With r²SCAN+rVV10, we obtain for a top Al atom (originally bonded to 3 F and 3 O) carrying 1 OCH3 (the surface has 1 F fewer) on fluorinated alpha-Al2O3(0001), 10.2 F/nm² (restructured surface, 1.37 nm² supercell) (remark: the surface has many rebuilt forms, and lower ones may exist) an outward displacement of the Al atom of 0.03 Å.